Calculated properties

HSE06 gives Ba3AsI3 (space group Pmmm) a computed smallest direct gap of 1.80 eV. PBEsol gives CaPt(CN)$_2$ (space group C2/m, no. 12) a computed smallest direct gap of 0.44 eV. HSEsol gives BaCuScTe$_3$ (space group Cmcm, no. 63) a computed smallest direct gap of 1.17 eV, a computed fundamental gap including spin–orbit effects of 0.49 eV, a crystallographic density D$_x$ of 6.13 g/cm3 and an E$_{hull}$ (compound itself excluded from the hull) of -29 meV atom⁻¹. r2SCANh predicts that AlSb$_3$O$_8$ (space group C2, no. 5) has a computed smallest direct gap of 4.18 eV, a crystallographic density D$_x$ of 5.69 g/cm3 and an E$_{hull}$ (compound itself excluded from the hull) of 154 meV atom⁻¹. HSE06 gives RbNaS (space group P4/nmm, no. 129) a computed smallest direct gap of 3.54 eV. HSE06 gives IrSeBr (space group Pnma, no. 62) a computed smallest direct gap of 1.24 eV. HSE06 predicts that Sr$_2$GeS$_4$ (space group P2$_1$, no. 4) has a computed smallest direct gap of 3.62 eV. r2SCAN+U gives Cs$_7$Fe$_2$F$_{11}$ (space group Cmmm, no. 65) a computed smallest direct gap of 3.29 eV.